Formula; System; Method; Remark; Result
Σ7(321)[-111] symmetric tilt GB of CsCl-type RuAl with Co replacing Al; solute coverage 1.0 atoms/nm²; PBEsol + Landauer transport; "the same calculation in r2SCAN missed its lab check on pure metals' clean boundaries; what a magnetic solute adds depends strongly on the functional; may not be converged"; "segregation-induced change in GB specific resistance -0.050 fΩ m²; areal resistance 1.02 fΩ m²; average probability of electron reflection 58.3 %; G/A (Landauer) 0.5704 ×10¹⁵ S/m²"
CHC(CF3)(O)O* → CHC(CF3)O* + O* on Ir(100); -; harmonic transition-state theory on rev-vdW-DF2; "this method missed its lab check on barriers; the barrier may be too low, as DFT didn't follow the whole path"; "lg(k_fwd/s⁻¹) at 200 °C 11.7; lg(k_fwd/s⁻¹) at 300 °C 12.0; lg(k_fwd/s⁻¹) at 400 °C 12.2; log10 of the reverse rate constant in s⁻¹ at 300 °C, per site at unit coverages 5.8"
Si46N32C26H28 model of a-SiCN:H at 21 at% H; reaction Si-H + HBr → Si-Br + H2 of one molecule with one Si-H bond, for cleavage of one typical Si–H bond of length 1.49 Å, Si center bound to 1 H, 1 N and 2 C, departing H bound to 1 Si; rev-vdW-DF2 on r2SCAN+rVV10 geometries; "not checked against measurements; the glass is a bond-switching model; this glass's gap and easiest reactions may be those of defects"; pre-reaction complex (PRC) formation energy from the free gas molecule and the empty glass host 1.36 eV
orthorhombic (Pca2_1) Hf0.5Zr0.5O2(001) ferroelectric capacitor with O-terminated RuO2(100) electrodes at zero bias; 8 cation planes thick, ordered alloy, rutile RuO2 strained to fit the film, abrupt single-domain model, polarization counted from cubic fluorite, with 1/2 O removed and 1/2 N added for each outermost cation at its top interface, polarized away from the top interface; r2SCAN+rVV10; not checked against measurements; mean out-of-plane polar cation–anion displacement δz in the bulk crystal 0.29 Å